We ran r²SCAN ΔSCF on r²SCAN+rVV10 geometries on an F atom (in F3S; bonded to S) of reacted SF4 (split into F3S (on Hf and O) and F (on Hf)) on bare monoclinic HfO2(-111) (coverage 0.76 per nm²) (remark: its lab check passed, but had no case like this; other products may be lower) and found that its BE(F 1s) relative to E_vac of the surface prior to adsorption (single-line experimental calibration) is 692.74 eV.